CH<sub>3</sub>CH<sub>2</sub>C(O)CHCHCHCH on Ru(0001) by rev-vdW-DF2 => net Bader charge on the adsorbate -0.93 e, work function change on adsorption (one adsorbate per 1.02 nm²) -1.04 eV, highest harmonic wavenumber of the adsorbate 3050 cm-1
initially bare NiSi(010) surface (Pnma, shortest axis b) at an adsorbed I coverage of 7.1 nm⁻², 1.13 nm² cell by r2SCAN+rVV10 (remark: a rebuilt layer, which a real surface needn't reach; the starting surface has a lower form) => work function 5.25 eV, change in work function from the unmodified surface 0.47 eV
a-HfOF<sub>2</sub>, reaction Hf* + 4 F* + SiBr4(g) → Hf vacancy + HfF3Br(g) + SiFBr3(g) at a top Hf atom (originally bonded to 6 F), 1.39 nm² cell by ωB97M-V//r2SCAN+rVV10 (remark: r2SCAN+rVV10 missed its lab check on which materials etch; one site of one small amorphous model) => overall reaction energy per atom removed 2.70 eV
first intermediate in the aqueous cleavage of the Si-O bond of Si(CH3)(OH)2-OH (a cluster model of a low-k organosilicate) by HF, 3 further explicit waters, etchant at 1 mol/L, associative path; at this point: adduct by B3LYP-D4/C-PCM => Si-O distance (bond to the leaving group) 1.772 Å, Si-F distance (new bond) 1.780 Å, angle between the new bond and the bond to the leaving group 172 degrees
AlH(CH<sub>3</sub>)Cl(a) → Al(CH<sub>3</sub>)Cl(a) + H(a) on IrAl(110)-Al/Ir by harmonic transition-state theory on rev-vdW-DF2 (remark: this method missed its lab check on barriers; a bond is so stretched that an adsorbate may be little more than its pieces; no saddle was found on the path) => log10 of the forward rate constant in s⁻¹ (200 °C) 11.5, log10 of the forward rate constant in s⁻¹ (300 °C) 11.9, log10 of the forward rate constant in s⁻¹ (400 °C) 12.2
w-Al<sub>0.583</sub>Mg<sub>0.208</sub>Ti<sub>0.208</sub>N with a 180° domain wall on (11-20), the armchair inversion boundary, one random arrangement of 240 sites by r2SCAN+rVV10 => mean bond length of Al (inside a domain) 1.903 Å, mean bond length of Mg (inside a domain) 2.055 Å, mean bond length of Ti (inside a domain) 1.928 Å, mean bond length of Al (at the wall) 1.898 Å, mean bond length of Mg (at the wall) 2.061 Å, mean bond length of Ti (at the wall) 1.926 Å
antipolar orthorhombic Pbca ZrO<sub>2</sub> with a scandium cation fraction of 6.25% and a compensating oxygen-vacancy concentration of 1.56% of O sites, clamped to the polar phase's (111) plane at -1% biaxial strain, in its own lowest orientation, one quasi-random Zr30Sc2O63 cell by HSE06 on r2SCAN+rVV10 geometries (remark: not checked against measurements) => energy relative to the polar Pca21 film -7.0 meV per formula unit
gas-phase reaction HBr → Br + H by ωB97M-V//PBE0-D3(BJ) (remark: not checked against measurements) => reaction enthalpy at 298 K 355.1 kJ/mol
hexagonal La2O3 (P-3m1), Mn on La's site, net spin 3 μB at charge +1 and 4 μB at charge 0, in a metastable form at charge 0 by r²SCAN (remark: one charge is never the lowest (negative U); from an extrapolated curve; such barriers missed their lab check, and real ones can be far lower) => classical capture barrier from the configuration-coordinate curves (electron capture at charge +1) 0.33 eV
the aqueous cleavage of the B-O bond of B(OH)2-OB(OH)2 (a cluster model of B2O3) by F⁻, 3 further explicit waters, etchant at 1 mol/L, associative path by ωB97M-V/C-PCM//B3LYP-D4 (remark: this method missed its lab check) => Gibbs energy barrier at 25 °C (largest rise from the reactants or any minimum reached first) 67.3 kJ/mol, log10 of the Eyring rate per bond in s⁻¹ (25 °C, 1 mol/L of etchant) 1.0
gaseous AlCl3(C2H4), name: trichloro(ethylene)aluminium by binary-encounter-Bethe (BEB) theory on Hartree-Fock orbitals with an ωB97M-V threshold (remark: not checked against measurements) => peak total electron-impact ionization cross section 16.3 Å², electron energy at the peak of the ionization cross section 71 eV
bare TiN(100) surface, F atom (bonded to Ti of the surface) of adsorbed atomic F, coverage 0.86 per nm² by r2SCAN ΔSCF on r2SCAN+rVV10 geometries (remark: its lab check passed, but had no case like this) => core-level F 1s binding energy (from the Fermi level, calibrated to one measured line) 684.04 eV